Ag2BiAuCl6 [P1] by r²SCAN+rVV10 -> ΔHf -0.8 eV atom⁻¹